Calculated properties

1. TeO$_3$ in P4$_1$2$_1$2: r2SCAN formation energy per atom -0.6 eV/atom; vs experiment: TeO3 (R-3c): formation enthalpy = -348 kJ/mol (298 K)
2. MgScCBr in P6$_3$mc: r2SCAN formation energy per atom -0.9 eV/atom
3. SnGe$_5$Si in I$\bar{4}$: r2SCAN magnetic moment 0.0 μB per atom
4. Sc$_2$SrO$_2$ in Pmmn: r2SCAN largest site-resolved magnetic moment 0.08 Bohr magnetons, saturation magnetisation μ_0M_s 0.00 T, spin polarization ratio at the Fermi energy (absolute value) 0.00 %
5. Mg$_8$Bi$_2$Te$_5$ in I$\bar{4}$m2: r2SCAN+rVV10 compression modulus 38 GPa
6. Zn4Be3Se7 in R3: r2SCAN+rVV10 formation energy per atom -0.9 eV/atom
7. Mn5BeB2 in I4/mcm: r2SCAN atomic volume 10 A^3/atom
8. TiY$_3$O$_6$ in P2$_1$/c: r2SCAN+U calculated density 5.30 g/cm³, E$_{compound}$ − E$_{competing}$ phases 81 meV per atom